BaAg2SnTe4 (space group I222) | r2SCAN+rVV10 | minimum silver–tellurium bond distance d_min: 2.72 angstrom | minimum tin–tellurium bond distance d_min: 2.76 angstrom | minimum barium–tellurium bond distance d_min: 3.61 angstrom
V2IrPt5 (space group Amm2) | r²SCAN | d_NN(Pt–Pt): 2.68 angstrom | minimum vanadium–platinum bond distance d_min: 2.70 angstrom | minimum vanadium–iridium bond distance d_min: 2.71 angstrom
PdAgSb4 (space group P21/c) | r²SCAN | minimum palladium–antimony bond distance d_min: 2.68 angstrom | minimum silver–antimony bond distance d_min: 2.79 angstrom
C7H8BiBr3Te (space group P21/c) | r2SCAN+rVV10 | minimum carbon–hydrogen bond distance d_min: 1.08 angstrom | d_NN(C–C): 1.39 angstrom | minimum carbon–tellurium bond distance d_min: 2.12 angstrom | minimum bismuth–bromine bond distance d_min: 2.68 angstrom
C10H10Cl6N2O2U (space group P-1) | r2SCAN+rVV10 | minimum nitrogen–hydrogen bond distance d_min: 1.02 angstrom | minimum hydrogen–carbon bond distance d_min: 1.08 angstrom | d_NN(C–C): 1.38 angstrom | minimum carbon–chlorine bond distance d_min: 1.71 angstrom | minimum uranium–oxygen bond distance d_min: 1.78 angstrom | minimum hydrogen–chlorine bond distance d_min: 2.47 angstrom
BiMgZnO4 (space group Imma) | r²SCAN | minimum zinc–oxygen bond distance d_min: 2.01 angstrom | minimum magnesium–oxygen bond distance d_min: 2.10 angstrom | minimum bismuth–oxygen bond distance d_min: 2.20 angstrom
Mn3PdP2 (space group Pmc21) | r²SCAN | minimum manganese–phosphorus bond distance d_min: 2.29 angstrom | minimum palladium–phosphorus bond distance d_min: 2.39 angstrom
Ca12Zn6Ga (space group Im-3) | r²SCAN | d_NN(Zn–Zn): 2.53 angstrom | minimum calcium–zinc bond distance d_min: 2.99 angstrom | minimum calcium–gallium bond distance d_min: 3.56 angstrom
YNiGa (space group P-62m) | r²SCAN | minimum nickel–gallium bond distance d_min: 2.53 angstrom | minimum yttrium–nickel bond distance d_min: 2.82 angstrom
Ca2IBr3 (space group P-3m1) | r2SCAN+rVV10 | minimum calcium–bromine bond distance d_min: 2.90 angstrom | minimum calcium–iodine bond distance d_min: 3.10 angstrom
La2Au2Sn (space group P4/mbm) | r²SCAN | d_NN(Au–Au): 2.86 angstrom | minimum lanthanum–gold bond distance d_min: 3.06 angstrom | minimum gold–tin bond distance d_min: 3.22 angstrom
CoNiCuGe2 (space group Pmma) | r²SCAN | minimum nickel–germanium bond distance d_min: 2.38 angstrom | minimum cobalt–germanium bond distance d_min: 2.40 angstrom | d_NN(Cu–Cu): 2.50 angstrom
In2Po3 (space group Imm2) | r2SCAN+rVV10 | minimum indium–polonium bond distance d_min: 2.84 angstrom
CaPd5Ga7 (space group Imm2) | r²SCAN | d_NN(Ga–Ga): 2.48 angstrom | minimum palladium–gallium bond distance d_min: 2.50 angstrom | minimum calcium–gallium bond distance d_min: 2.96 angstrom
AuZnBi (space group Cmcm) | r2SCAN+rVV10 | minimum gold–zinc bond distance d_min: 2.68 angstrom | minimum zinc–bismuth bond distance d_min: 2.97 angstrom
Ta4Nb5W2 (space group P-1) | r²SCAN | minimum tantalum–tungsten bond distance d_min: 2.77 angstrom | d_NN(Nb–Nb): 2.79 angstrom
Th3PuN6 (space group P-1) | r²SCAN | minimum plutonium–nitrogen bond distance d_min: 2.09 angstrom | minimum thorium–nitrogen bond distance d_min: 2.36 angstrom
Y3Pt5Si (space group Imma) | r²SCAN | minimum platinum–silicon bond distance d_min: 2.42 angstrom | minimum yttrium–platinum bond distance d_min: 2.86 angstrom
MnNi5Te (space group P4/mmm) | r²SCAN | minimum manganese–nickel bond distance d_min: 2.51 angstrom | d_NN(Ni–Ni): 2.51 angstrom | minimum nickel–tellurium bond distance d_min: 2.56 angstrom
Cs2PrErSe4 (space group P2/m) | r2SCAN+rVV10 | minimum erbium–selenium bond distance d_min: 2.87 angstrom | minimum praseodymium–selenium bond distance d_min: 2.98 angstrom | minimum cesium–selenium bond distance d_min: 3.53 angstrom
ErNi2B2 (space group C2/c) | r²SCAN | d_NN(B–B): 1.75 angstrom | minimum nickel–boron bond distance d_min: 2.00 angstrom | minimum erbium–boron bond distance d_min: 2.67 angstrom
Ni4RhCu7 (space group P-1) | r²SCAN | d_NN(Cu–Cu): 2.47 angstrom | minimum nickel–copper bond distance d_min: 2.47 angstrom | minimum rhodium–copper bond distance d_min: 2.53 angstrom
SrRhInSn (space group R3m) | r²SCAN | minimum rhodium–indium bond distance d_min: 2.72 angstrom | minimum rhodium–tin bond distance d_min: 2.79 angstrom | minimum strontium–rhodium bond distance d_min: 3.08 angstrom
BaSc(BO3)2 (space group C2/c) | r²SCAN | minimum boron–oxygen bond distance d_min: 1.36 angstrom | minimum scandium–oxygen bond distance d_min: 2.07 angstrom | minimum barium–oxygen bond distance d_min: 2.64 angstrom